DFT results

crystal; space group; method; remark; largest spin moment on one atom [μB]
As₂CsO₇V; C2; WC; -; 1.753
Cu₂Mn₂O₆Te; C2/m; r2SCAN; "not the ground state; doubtful"; 3.473